DFT results

rev-vdW-DF2 gives SnICl [Pca21] a magnetic moment per atom of 0.00 μB per atom.
r2SCAN gives tetragonal In₄Cu₄K [I4/m] a magnetic moment per atom of 0.00 μB per atom.
r2SCAN+rVV10 predicts that tetragonal In₆Hg₂Ba [P4/mmm] has a magnetic moment per atom of 0.00 μB per atom.
HSE06+D3 gives YMgCBr [P-3m1] a magnetic moment per atom of 0.00 μB per atom.
r2SCAN+U gives orthorhombic MnCo₃O₄ [Cmmm] a magnetic moment per atom of 0.00 μB per atom.
r2SCAN predicts that triclinic Ta₄In₇F₂₄ [P-1] has a magnetic moment per atom of 0.00 μB per atom.
PBE predicts that gamma′-Fe₄N [Pm-3m] has a magnetic moment per atom of 1.99 μB per atom. In experiments on Fe4N (Pm-3m), the saturation moment per atom is 1.8 μB.
r2SCAN+rVV10 predicts that orthorhombic Zn(CN)(NH₂) [Pmc2₁] has a magnetic moment per atom of 0.00 μB per atom.
r2SCAN gives anti-Th3P4-type Pr₄As₃ (remark: 4f moments left out) a magnetic moment per atom of 0.00 μB per atom.
r2SCAN gives orthorhombic VMgLiO₄ [I2₁2₁2₁] a magnetic moment per atom of 0.00 μB per atom.
r2SCAN gives trigonal Ag₃Rb₂P₂ [P-3m1] a magnetic moment per atom of 0.00 μB per atom.
rev-vdW-DF2 gives SnGeI4 [P2/c] a magnetic moment per atom of 0.00 μB per atom.